First-principles data

ScAlSe3 (C2/m) by r2SCAN+rVV10 → net magnetic moment 0.00 μB/atom
K12Ga5Ge7H41 (Pm), (100) surface by r2SCAN → surface energy 0.20 J/m2
Sc11ZrCo7B16 (P6/mmm) by r2SCAN (remark: the magnetic order is undecided) → net magnetic moment 0.28 μB/atom
SiO (C2) by r2SCAN → density 2.41 g/cm³, energy above competing phases 49 meV/atom, cohesive energy 5.97 eV/atom; vs measured: SiO (phase not stated): density 2.13 g/cm³
(110) Ba5Fe8Co2As10 surface (I4/m) by r2SCAN → surface energy 1.13 J/m2
ScGeNbO6 (P2_1/c) by r2SCAN → formation energy -2.80 eV/atom
V2NiH6 (I4/mmm) by PBEsol → density 5.22 g/cm³, energy above competing phases 65 meV/atom, states at Fermi level 0.58 per eV per atom
Ag2Bi4Se7 (R-3m) by r2SCAN with spin-orbit coupling → inversion energy by r2SCAN (negative if inverted) -0.22 eV
Fe5Pd (P-3m1) by r2SCAN → formation energy -0.01 eV/atom
ZnInHfN3 (Pca2_1) by r2SCAN → net magnetic moment 0.00 μB/atom
(116) Ba2TeF2 surface (I4/mmm) by r2SCAN+rVV10 → surface energy 0.62 J/m2
LaCoInO5 (P2_1/c) by r2SCAN+U → volume 12.1 Å³/atom